Simulation summary

| Formula | Case | Theory | Remark | Result |
|---|---|---|---|---|
| Sb_6/InP(110) (clean surface) | energetically preferred 3D or upright adsorption geometry | r²SCAN+rVV10 | - | shortest Sb-Sb bond length in the cluster 2.87 Å; d_min to surface P 2.49 Å; cluster net charge from Bader analysis 0.22 e; Σm_Hirshfeld over the cluster atoms (spin only) 0.0 μ_B; adhesion energy relative to the free cluster frozen in its supported geometry (positive = bound) 6.82 eV |
| 2-atom Sb nucleus on a Pt(111) substrate | lowest-energy 2D structure, lying flat | r²SCAN+rVV10 | the program warned about an electronic state | shortest Sb-Sb bond length in the cluster 3.35 Å; d_min to surface Pt 2.53 Å; cluster net charge from Bader analysis 1.44 e; Σm_Hirshfeld over the cluster atoms (spin only) 0.0 μ_B; adhesion energy relative to the free cluster frozen in its supported geometry (positive = bound) 8.36 eV |